DFT results

## NbWC in P3m1, no. 156, (11-20) facet, t_film = 4.6 Å
LDA results
density of electronic states g(E) within roughly 0.2 eV on either side of the Fermi level: 0.909 states/eV per atom

## Nb2GeS in Imm2, no. 44, (010) facet, t_film = 3.5 Å
optB86b-vdW results
density of electronic states g(E) within roughly 0.2 eV on either side of the Fermi level: 0.883 states/eV per atom

## LiAg2Ge, (110) film, about 9 Å thick, with In for the outermost Ag
LDA (VWN) results
density of electronic states g(E) within roughly 0.2 eV on either side of the Fermi level: 0.278 states/eV per atom

## TiGeSi in Fdd2, no. 43, (010) facet, t_film = 10.8 Å
LDA results
density of electronic states g(E) within roughly 0.2 eV on either side of the Fermi level: 0.677 states/eV per atom

## PtAuIn4 in R-3m, no. 166, (11-20) facet, t_film = 9.3 Å
PBEsol results
remark: doubtful
density of electronic states g(E) within roughly 0.2 eV on either side of the Fermi level: 0.518 states/eV per atom

## D019 Ti3Sn in P6_3/mmc, no. 194, (0001) facet, t_film = 7.1 Å
AM05 results
density of electronic states g(E) within roughly 0.2 eV on either side of the Fermi level: 1.984 states/eV per atom

## TaWMo in P3m1, (11-20) surface, 4.5 Å film
PBEsol results
density of electronic states g(E) within roughly 0.2 eV on either side of the Fermi level: 1.218 states/eV per atom

## TiCrC2 in R-3m, no. 166, (11-20) facet, t_film = 4.4 Å
optB86b-vdW results
remark: doubtful
density of electronic states g(E) within roughly 0.2 eV on either side of the Fermi level: 0.599 states/eV per atom

## δ-Al3Ni2
PW91 results
density of electronic states g(E) within roughly 0.2 eV on either side of the Fermi level: 0.263 states/eV per atom

## LaRhSi3 in I4mm
r²SCAN results
density of electronic states g(E) within roughly 0.2 eV on either side of the Fermi level: 0.332 states/eV per atom

## MoC, (11-20) film, about 7 Å thick, with Ge for the outermost C
r²SCAN results
density of electronic states g(E) within roughly 0.2 eV on either side of the Fermi level: 0.580 states/eV per atom

## Th2Ag in I4/mcm, no. 140, (101) facet, t_film = 4.5 Å
r²SCAN results
density of electronic states g(E) within roughly 0.2 eV on either side of the Fermi level: 1.134 states/eV per atom

## ZrGa3, film with its surfaces parallel to the (100) planes, thickness ≈ 10 Å
LDA results
density of electronic states g(E) within roughly 0.2 eV on either side of the Fermi level: 0.581 states/eV per atom

## TiSnS4 in P2/m, no. 10, nanosheet, 1L
LDA results
density of electronic states g(E) within roughly 0.2 eV on either side of the Fermi level: 0.200 states/eV per atom

## zirconium diboride (ZrB2), film with its surfaces parallel to the (11-20) planes, thickness ≈ 9 Å
r2SCAN+rVV10 results
density of electronic states g(E) within roughly 0.2 eV on either side of the Fermi level: 0.402 states/eV per atom

## RhCo in P6_3/mmc, no. 194, (10-10) facet, t_film = 4.5 Å
WC results
density of electronic states g(E) within roughly 0.2 eV on either side of the Fermi level: 1.319 states/eV per atom
near-EF spin polarization: -29.62 %
largest local magnetic moment (spin contribution): 1.888 μB

## Ti4C3N in R-3m, (11-20) surface, 7.6 Å film
BLYP results
density of electronic states g(E) within roughly 0.2 eV on either side of the Fermi level: 0.338 states/eV per atom

## Pt2GeSi in P4mm, no. 99
PBEsol results
density of electronic states g(E) within roughly 0.2 eV on either side of the Fermi level: 0.160 states/eV per atom
mean Fermi velocity ⟨vF⟩: 7.896 10⁵ m/s
Voigt–Reuss–Hill shear modulus: 69.66 GPa
Young's modulus E in the Hill approximation: 185.4 GPa
C11: 218.7 GPa
C12: 158.7 GPa

## PdNi, film with its surfaces parallel to the (110) planes, ~9 Å thick ({100} of the parent cubic lattice)
WC results
density of electronic states g(E) within roughly 0.2 eV on either side of the Fermi level: 1.650 states/eV per atom
near-EF spin polarization: -69.56 %
largest local magnetic moment (spin contribution): 0.857 μB

## Ta in Im-3m, (001) surface, 4.9 Å film
rVV10 results
density of electronic states g(E) within roughly 0.2 eV on either side of the Fermi level: 0.794 states/eV per atom

## CoAl, (110) film, about 10 Å thick
r2SCAN+rVV10 results
density of electronic states g(E) within roughly 0.2 eV on either side of the Fermi level: 0.542 states/eV per atom

## barium monosilicide (BaSi), film with its surfaces parallel to the (100) planes, thickness ≈ 8 Å, Ca substituted for the outermost Ba
PBEsol results
density of electronic states g(E) within roughly 0.2 eV on either side of the Fermi level: 0.654 states/eV per atom

## IrCo3Ru2 in P-3m1, no. 164, (10-10) facet, t_film = 9.1 Å
PBEsol results
density of electronic states g(E) within roughly 0.2 eV on either side of the Fermi level: 1.291 states/eV per atom
near-EF spin polarization: -25.11 %
largest local magnetic moment (spin contribution): 1.771 μB

## SrLaCuO4 in I4mm, no. 107, (100) facet, t_film = 9.5 Å
LDA results
density of electronic states g(E) within roughly 0.2 eV on either side of the Fermi level: 0.351 states/eV per atom

## tin antimonide (SnSb) in I-4m2, no. 119
PBE results
density of electronic states g(E) within roughly 0.2 eV on either side of the Fermi level: 0.535 states/eV per atom

## B19 WIr, (100) facet, t_film = 8.9 Å
PBEsol results
density of electronic states g(E) within roughly 0.2 eV on either side of the Fermi level: 0.800 states/eV per atom

## TiSnSSe3 in Cm, no. 8, nanosheet, 3-layer-thick film
PBE+D3(BJ) results
density of electronic states g(E) within roughly 0.2 eV on either side of the Fermi level: 0.233 states/eV per atom

## InNbSi2 in R3m, no. 160, (11-20) facet, t_film = 5.2 Å
LDA results
density of electronic states g(E) within roughly 0.2 eV on either side of the Fermi level: 0.494 states/eV per atom

## Nb4CN2 in I-4m2, (100) surface, 6.6 Å film
PBEsol results
density of electronic states g(E) within roughly 0.2 eV on either side of the Fermi level: 0.530 states/eV per atom

## As4P3I3 in Cm, no. 8, nanosheet, 4-layer-thick film
LDA results
density of electronic states g(E) within roughly 0.2 eV on either side of the Fermi level: 0.344 states/eV per atom

## Ti3MoN2 in Imm2, (010) surface, 6.2 Å film
optB88-vdW results
density of electronic states g(E) within roughly 0.2 eV on either side of the Fermi level: 0.909 states/eV per atom

## Al3Ag in Pm-3m, no. 221, (111) facet, t_film = 9.4 Å
RPBE results
remark: doubtful
density of electronic states g(E) within roughly 0.2 eV on either side of the Fermi level: 0.352 states/eV per atom